HSE06 on r2SCAN geometries gives an In atom (bonded to 6 O; 3.47 Å from the defect) at interstitial H (charge -1; as a hydroxyl; nearest metals Ga at 2.2 Å, In at 2.6 Å, In at 2.6 Å, Zn at 2.9 Å and In at 3.4 Å) in amorphous InGaZnO4 quenched at 270 K/ps (remark: such values missed their lab check, which had only other elements; a learned potential made the glass; it may ionize in a larger cell; metals trap two of the electrons, and in HSE06 such forms are almost never as stable as charge +1; the sign means little, as η is near 1) a quadrupole coupling C_Q of ¹¹⁵In of -206 MHz.